Simulation summary

When the (010) surface plane of GaIn2Sc2N5 (Immm) (6.8 Å thick layer) is calculated with HSE06, the computed lowest direct bandgap is 1.735 eV.
When the (001) surface plane of perovskite GaYO3 (Pnma) (10.5 Å thick layer) is calculated with LDA, the computed lowest direct bandgap is 2.711 eV.
We ran HSE06 on the (010) surface plane of InBi2S4I (C2/m) (9.8 Å thick layer) and found that its computed lowest direct bandgap is 2.349 eV.
When the (110) surface plane of Mg3BN3 (P4/mmm) (8.7 Å thick layer) is calculated with HSE06, the computed lowest direct bandgap is 2.020 eV.
We ran HSE06 on the (010) surface plane of CuLaCaTe3 (P2_1/m) (8.6 Å thick layer) and found that its computed lowest direct bandgap is 2.072 eV.
When the (110) surface plane of RhPSe (P2_13) (8.2 Å thick layer) is calculated with AM05 (remark: doubtful: the gap is so narrow that the bands may be crossed or inverted), the computed lowest direct bandgap is 0.079 eV.
When the (11-20) surface of Li2TiN2 (P-3m1) (9.1 Å film) is calculated with PBEsol, the computed lowest direct bandgap is 1.626 eV.
We ran r²SCAN+SOC on ordered Cd0.8Zn0.2Te (Cm) and found that its computed lowest direct bandgap is 0.958 eV. As measured, Cd0.8Zn0.2Te (alloy, F-43m) has an optical gap of 1.57 eV (300 K, transmission cut-on energy, optical transmission).